TASK predicts that S substituting for O near the interface of amorphous HfO₂ on single-layer MoS₂ (a-HfO₂ side, 1.2 Å from interface 1, site with 3 Hf nearest neighbors) (remark: one site in one model; the glass itself may hold the carrier; includes a wider rearrangement of the stack; not converged with the cell's size; the same calculation in HSE06 missed its lab check) has an ε(+6/+5) − E_VBM (monolayer MoS₂) of 0.13 eV and an ε(+5/+4) − E_VBM (monolayer MoS₂) of 0.23 eV.

TASK gives Mo on Si's site near the interface of amorphous SiO2 on monolayer MoS2 (6.9 Å into the amorphous SiO2 from interface 2, at a site bonded to 4 O) (remark: one site in one model; the same calculation in HSE06 missed its lab check) an ε(+1/0) − E_VBM (monolayer MoS₂) of 0.38 eV.